dissociation of HfI2* into HfI* and I* on the Si-terminated HfSi(210) surface (lattice parameters b < c < a) by rev-vdW-DF2 → Hf-I bond length in the transition state (breaking bond) 4.23 Å, abs(ν_imag) at the TS, rigid slab 24 cm^-1, net Bader charge on the adsorbate in the activated complex -0.18 e, zero-point vibrational energy correction to the forward reaction barrier -0.01 eV
surface reaction Hf(NH2)(HI)I2_ads → Hf(NH2)I2_ads + HI_ads at the Hf/N-terminated (100) surface of HfN by rev-vdW-DF2 (remark: the program warned about an electronic state; freeing the products takes more than this barrier; a reactant or product has no intact minimum) → Hf-I bond length in the transition state (breaking bond) 3.45 Å, abs(ν_imag) at the TS, rigid slab 28 cm^-1, net Bader charge on the adsorbate in the activated complex -0.81 e, zero-point vibrational energy correction to the forward reaction barrier 0.00 eV